Within r2SCAN+rVV10, the reaction O-[C3H9Si]* + Mo(NtBu)2(NMe2)2 → O-Mo(NtBu)2(NMe2)* + [C3H9Si]NMe2 (Mo(NtBu)2(NMe2)2 = bis(tert-butylimido)bis(dimethylamido)molybdenum) at a full inhibitor layer of (dimethylamino)trimethylsilane (bound by SiMe3(NMe2) + H* → SiC3H9* + C2H7N; 2.8 per nm²) on amorphous SiO₂ film surface with an areal OH density of 4.1/nm² (A = 1.45 nm² per cell) (remark: not checked against measurements; from a constrained structure, not a true saddle; one patch of a glass that a learned potential made; the slab has a lower form) is found to have a transition-state energy (relative to the separated reactants) of 1.78 eV and an activation barrier (from the adsorbed state) of 2.44 eV.
Within r2SCAN+rVV10, the reaction [C5H7O2]* + Hf(MeCp)2Me2 → Me* + [C5H7O2]Hf(MeCp)2Me (Hf(MeCp)2Me2 = dimethylbis(methylcyclopentadienyl)hafnium) at a full inhibitor layer of acetylacetone (enol) (bound by Hacac + NH2* → C5H7O2* + NH3; 3.4 per nm²) on amorphous Si3N4 with 4.3 NH2 and 4.3 NH per nm² (1.16 nm² cell) (remark: not checked against measurements; from a constrained structure, not a true saddle; its edge-sharing tetrahedra may be unusually reactive; one patch of a glass that a learned potential made; the slab has a lower form) is found to have a transition-state energy (relative to the separated reactants) of 3.52 eV and an activation barrier (from the adsorbed state) of 4.28 eV.
The reaction O-[C3H9Si]* + MoO2Cl2 → O-MoOCl2(O[C3H9Si])* at a full inhibitor layer of (dimethylamino)trimethylsilane (bound by SiMe3(NMe2) + H* → SiC3H9* + C2H7N; 2.7 per nm²) on amorphous Al₂O₃ film surface with an areal OH density of 7.2/nm² (A = 1.11 nm² per cell) was studied in rev-vdW-DF2//r2SCAN+rVV10 (remark: not checked against measurements; one patch of a glass that a learned potential made; the slab has a lower form), where its transition-state energy (relative to the separated reactants) equals 0.66 eV, its activation barrier (from the adsorbed state) equals 1.17 eV and its reaction energy (from the separated reactants to the adsorbed products) equals -1.08 eV.
The reaction Hf(OtBu)4 → Hf(OtBu)3* + OtBu* (Hf(OtBu)4 = tetrakis(tert-butoxo)hafnium) at a full inhibitor layer of (dimethylamino)trimethylsilane (bound by SiMe3(NMe2) → SiC5H14N* + ½ H2; 1.9 per nm²) on bare Ru(0001) (1.57 nm² cell) was studied in rev-vdW-DF2//r2SCAN+rVV10 (remark: not checked against measurements; from a constrained structure, not a true saddle; the inhibitors move aside, over an unknown barrier), where its transition-state energy (relative to the separated reactants) equals 2.75 eV, its activation barrier (from the adsorbed state) equals 2.87 eV and its shift of the transition-state energy by the inhibitor (inhibited less uninhibited surface, each at its best site) equals 4.41 eV.
The reaction HfCp(NMe2)3 → C11H22HfN3* + H* (by C-H scission; HfCp(NMe2)3 = (cyclopentadienyl)tris(dimethylamido)hafnium) at a full inhibitor layer of 2,2,6,6-tetramethyl-3,5-heptanedione (enol) (bound by Hthd → C11H19O2* + ½ H2; 1.3 per nm²), less one molecule per cell, on clean W(110) (A = 1.48 nm² per cell) was studied in r2SCAN+rVV10 (remark: not checked against measurements), where its transition-state energy (relative to the separated reactants) equals -2.35 eV, its activation barrier (from the adsorbed state) equals 0.47 eV, its shift of the transition-state energy by the inhibitor (inhibited less uninhibited surface, each at its best site) equals 0.86 eV and its reaction energy (from the separated reactants to the adsorbed products) equals -3.70 eV.